DD-r2SCANH with spin-orbit coupling gives Li₁₃Sb₃Te₂ [C2/m, monoclinic] an excess of the least direct gap over the band gap by DD-r2SCANH of 0.39 eV.

diffusion Monte Carlo on cohesion (with LDA's fixed nodes, against r2SCAN) gives MgBe₂P₂ [P3̄m1, trigonal] a correction by diffusion Monte Carlo to the cohesive energy of -0.26 eV per atom.

r2SCAN+U gives Na₃Ni₄F₁₈ [R3, rhombohedral] (remark: the magnetic order is undecided) a magnetic moment of 0.12 μB per atom.

DFT (r2SCAN) gives Mg₂Ag₅Ga₃ [I4/m, tetragonal] a magnetic moment of 0.00 μB per atom.

r2SCAN+U (U by linear response) predicts that LiCoPdF₆ [Cmmm, orthorhombic] (element: Co) has a band gap by r2SCAN+U, with its own U and no V of 1.97 eV.

hybrid DFT (HSE06) predicts that RbFePdF₆ [F4̄3m, cubic] has a magnetic moment of 0.33 μB per atom.

hybrid DFT (HSE06) gives Li3B2I [P63/mmc] a computed band gap of 0.00 eV.

DFT (PBE) gives BaB₂Se₄ [Cccm, orthorhombic] a computed least direct gap of 1.92 eV.